* tetragonal Pb3 Pt1 Sr1 [I4mm, tetragonal], 5 GPa: r²SCAN+rVV10 cell volume per atom 26.8 A^3/atom